Computed values

HSE06@PBE predicts that trigonal Ga1 Ge1 H1 Sr1 in P3m1 has a calculated band gap of 0.97 eV.
DFT (PBE) gives orthorhombic Ba1 Si1 in Cmcm a calculated band gap of 0.00 eV.
HSE06@PBE gives monoclinic ordered Mg0.5Cd0.5Te in Cm a calculated band gap of 2.27 eV.
WC predicts that tetragonal As1 Mg1 Na1 in P4/nmm has a calculated band gap of 1.01 eV.